Simulation summary

Si(100)-(2×1), with one Cl on each dimer atom, etch step (*Si)GeCl3 + Cl(g) → *Si• + GeCl4(g) (Cl• breaking the last Ge-Si back bond, from the Ge side; once the site has reacted with 2 Cl2; Ge in place of the reacting Si atom), 1.18 nm² cell
functional: transition-state theory on HSE06-D3(BJ)//r2SCAN+rVV10
remark: this method missed its lab check on barriers; a lower path may exist; includes the strain of a crowded layer; semilocal DFT tends to lower or remove radicals' barriers
log10 of the surface reaction rate constant in s⁻¹ at 25 °C, from the adsorbed state: 2.7
log10 of the surface reaction rate constant in s⁻¹ at 250 °C, from the adsorbed state: 6.8
log10 of the surface reaction rate constant in s⁻¹ at 600 °C, from the adsorbed state: 9.0

chlorine-passivated Si0.5Ge0.5(100)-2×1 surface with a single Cl bonded to every dimer atom, etch step (*Ge)2(*GeCl)SiCl → the surface without it + SiCl2(g) (SiCl2 leaving, with its neighbour's Cl), at the Si that starts bonded to Cl at 2.04, Ge at 2.38, Ge at 2.39 and Ge at 2.46 Å, whose 2.39 Å bond breaks, whose 2.38 Å bond breaks, whose 2.46 Å bond breaks, 1.22 nm² cell
functional: transition-state theory on RPBE//r2SCAN+rVV10
remark: r2SCAN+rVV10 missed its lab check on barriers; for the first to leave a perfect terrace; one random arrangement of the alloy; the products lie above the transition state
log₁₀ k at 25 °C (barrier crossing, k in s⁻¹): -41.4
log₁₀ k at 250 °C (barrier crossing, k in s⁻¹): -17.3
log₁₀ k at 600 °C (barrier crossing, k in s⁻¹): -4.5

SiO2(101) surface in the α-cristobalite phase with a silanol number of 4.9 OH/nm² (single silanols), etch step (*NH)(*O)2SiF + HF(g) + NH3(g) → (*NH)(*O)SiF2 + *OH + NH3(g) (HF breaking the Si-O back bond, with NH3 as the proton's relay; NH in place of one of the site's O neighbours), supercell cross-section 1.63 nm²
functional: transition-state theory on rev-vdW-DF2//r2SCAN+rVV10
remark: r2SCAN+rVV10 missed its lab check on barriers; a barrierless path may exist; a lower adsorbed state, with the proton already passed, may exist; the products lie above the transition state; the saddle may be that of another motion
log10 k (k in s⁻¹, reaction from the adsorbed state, 25 °C): -8.3
log10 k (k in s⁻¹, reaction from the adsorbed state, 250 °C): 0.6
log10 k (k in s⁻¹, reaction from the adsorbed state, 600 °C): 5.4